Computed values

NiF3 (R-3)
functional: r²SCAN+U
ρ$_{calc}$: 4.48 g/cm^3
energy above the convex hull of competing phases: -94 meV atom⁻¹

orthorhombic KCaMnO$_4$ (Fdd2, #43)
functional: DFT (r2SCAN)
remark: the magnetic order is undecided
maximum local magnetic moment: 1.46 μ_B
μ_0M_s: 0.22 T
energy by which FM order is favored over the best competing order: 0.0 meV per magnetic atom

hexagonal Na$_2$CO$_3$ (soda ash) (P$\bar{6}$2m, #189)
functional: hybrid DFT (HSE06)
formation energy per atom: -1.76 eV per atom
expt.: Na2CO3 (C2/m): formation enthalpy = -1130.7 kJ/mol (298.15 K)

orthorhombic CuSiO$_3$ (copper metasilicate) (Pmma, #51)
functional: DFT (r2SCAN)
ρ$_{calc}$: 3.98 g/cm^3
energy above the convex hull of competing phases: 52 meV atom⁻¹
cohesive energy: 5.48 eV per atom

orthorhombic CsTiBr$_4$ (Cmcm, #63)
functional: r²SCAN+rVV10
maximum local magnetic moment: 0.85 μ_B
μ_0M_s: 0.00 T
energy by which FM order is favored over the best competing order: -17 meV per magnetic atom

alpha-quartz silicon dioxide (P3$_1$21, #152)
functional: G0W0 with the Bethe-Salpeter equation (from r²SCAN)
lowest G₀W₀-BSE excitation energy at Q = 0: 8.87 eV
calculated excitonic binding energy entering the optical bandgap: 1.19 eV

AgClF (Pmmn)
functional: r²SCAN+rVV10
volume: 20.4 Å³ per atom

rhombohedral Gd$_2$CS (R$\bar{3}$m, #166)
functional: DFT (PBE)
volume: 19.8 Å³ per atom

monoclinic Th$_3$C$_4$N$_2$ (C2/m, #12)
functional: DFT (r2SCAN)
formation energy per atom: -0.83 eV per atom

hexagonal NaNbSe$_2$ (P6$_3$/mmc, #194)
functional: HSE06+D3
calculated bandgap energy: 1.07 eV

monoclinic KIrCl$_2$F$_4$ (C2/c, #15)
functional: DFT (r2SCAN)
calculated direct band gap: 0.37 eV

trigonal Li$_2$HfI$_6$ (P$\bar{3}$1m, #162)
functional: hybrid DFT (HSE06)
calculated bandgap energy: 2.62 eV

monoclinic NaGeOsO$_5$ (C2/c, #15)
functional: DFT (r2SCAN)
formation energy per atom: -1.59 eV per atom

orthorhombic MgRhGa (Pnma, #62), no spin
functional: DFT (r2SCAN)
volume: 16.4 Å³ per atom

Ca3AlN3 (C2/m)
functional: DFT (r2SCAN)
shear modulus of elasticity: 55 GPa
Young's modulus of elasticity: 141 GPa

orthorhombic CaFe$_2$S$_4$ (Pmna, #53)
functional: DFT (r2SCAN)
calculated direct band gap: 1.25 eV